DFT results

At the transition-state theory on r²SCAN+rVV10 with PBEsol's prefactor level, a single fluorine atom on the (0001) face of titanium (remark: this method missed its lab check on barriers) shows a rate per path of hopping in the easiest direction (25 °C) of 140000 s⁻¹, a rate per path of hopping in the easiest direction (100 °C) of 4.7e+06 s⁻¹, a rate per path of hopping in the easiest direction (250 °C) of 2.6e+08 s⁻¹ and a rate per path of hopping in the easiest direction (400 °C) of 2.4e+09 s⁻¹.